DFT results

SCAN+rVV10 run on KAgF2 (space group R-3m, #166) finished: theoretical band gap E_g = 2.79 eV
HSE06 run on Ga4PAs2Sb (space group I-4, #82), -3% uniaxial deformation along [110] finished: theoretical band gap E_g = 1.04 eV